DFT results

intermetallic Tm2Pt in Pnma, (100) facet, a half-occupied layer of Tm termination above Tm and, on the other side, a half-occupied layer of Tm termination above Tm and Pt by r²SCAN → mean surface energy γ 1.34 J/m², average tensile surface stress (τ11 + τ22)/2 2.1 N/m
CoPdSb2 in P-3m1, (0001) surface, ending in Sb over Co and, on the other side, ending in Pd over Sb by r²SCAN → mean surface energy γ 1.16 J/m², average tensile surface stress (τ11 + τ22)/2 0.6 N/m